crystal, symmetry, case, theory, remark, result
ordered Si₀.₅Ge₀.₂₅Sn₀.₂₅, R3m, "Mg replacing Sn (Mg(Sn)), 1 out of 7", DFT-PBE, -, density of states within about 0.4 eV of the Fermi level 0.159 states/eV per atom
hcp Co, P6₃/mmc, "substitutional Fe (Fe(Co)), biaxial ε∥ = -3% on (0001), 4.17% Fe", PBE+rVV10L, -, density of states within about 0.4 eV of the Fermi level 1.044 states/eV per atom; spin polarisation near the Fermi level -52.79 %; net spin moment of the cell 38.95 μB; largest spin moment on one atom 2.484 μB
InAgLi₂, F-43m, -, revTPSS, -, density of states within about 0.4 eV of the Fermi level 0.334 states/eV per atom
ordered Hf₀.₇₅Zr₀.₂₅N, Pm-3m, "C replacing N (C(N)) (next to 6 Hf), doped with 6.25% carbon", optB88-vdW, -, density of states within about 0.4 eV of the Fermi level 0.297 states/eV per atom
PbSiGe₂, P-4m2, "neutral Ge interstitial (Geᵢ), 32-atom simulation cell", DFT-PBEsol, "doubtful: the cells may differ in a second way, such as a distortion that only some of them made, so their differences needn't come from the stated change", density of states within about 0.4 eV of the Fermi level 0.361 states/eV per atom
PtTiSe₂Te₂, Pm, -, PBE+D3(BJ), -, density of states within about 0.4 eV of the Fermi level 0.290 states/eV per atom
C15 HfV2, Fd-3m, "W substituting for V, 1 in 16", DFT-r2SCAN, doubtful, density of states within about 0.4 eV of the Fermi level 1.580 states/eV per atom
ordered TiS₀.₂₅Se₁.₇₅, Pm, "As replacing Se (As(Se)) (site 7 of 7), 1 out of 28", PBE+D3(BJ), -, density of states within about 0.4 eV of the Fermi level 0.420 states/eV per atom
WC, R3m, -, DFT (LDA), -, density of states within about 0.4 eV of the Fermi level 0.410 states/eV per atom
ordered Zr₀.₂₅Ti₀.₇₅Si, Cmc2₁, "As replacing Si (As(Si)) (site 3 of 3), 1 out of 16", DFT-r2SCAN, -, density of states within about 0.4 eV of the Fermi level 0.371 states/eV per atom
HfC, I4/mmm, +1% biaxial strain in the (001) plane, optB86b-vdW, -, density of states within about 0.4 eV of the Fermi level 0.140 states/eV per atom
AlNb₂C MAX phase, P6₃/mmc, "neutral C interstitial (Cᵢ), 32-atom simulation cell", DFT (LDA), -, density of states within about 0.4 eV of the Fermi level 0.385 states/eV per atom